Calculated properties

CaMgAl (space group No. 74); HSE06; cell volume per atom 24.6 Å³ per atom
NaScRuH6 (space group No. 216); RPA@r2SCAN; heat of formation -0.41 eV atom⁻¹